First-principles data

| compound | space group | method | remark | result |
|---|---|---|---|---|
| InScGaY2N5 | Cm | hybrid DFT (HSE06) | - | theoretical electronic band gap 2.56 eV |
| Zn<sub>2</sub>AuNb | No. 65 | MACE-MPA-0 (machine-learned potential) | doubtful: it relaxed to a cell whose proportions differ from the given one's by over 8% | volume per atom 16.1 Å^3/atom |